| Crystal | Space group | System | Method | Remark | Fermi-contact hyperfine coupling a for silicon-29 [MHz] | Anisotropic ²⁹Si hyperfine constant b (A∥ = a + 2b) [MHz] |
|---|---|---|---|---|---|---|
| 4H-carborundum | P6_3mc, #186 | Ag_Si defect, 4H polytype, charge 0, spin 3/2, on the hexagonal site of Si, about C3v symmetry, nucleus: Si with 4 C at 1.88 to 1.89 Å, 6.18 Å from the atom with the most spin, mean of 3 alike | r2SCAN on HSE06 geometries | the isotropic part lacks core polarization | -1.02 | -0.33 |
| diamond cubic elemental silicon | - | Pt_Si-S_Si complex, charge +1, spin 1/2, about C1 symmetry, nucleus: Si with 4 Si at 2.35 to 2.37 Å, 3.86 Å from the atom with the most spin, mean of 2 alike | r2SCAN on HSE06 geometries | the isotropic part lacks core polarization | -38.3 | -4.62 |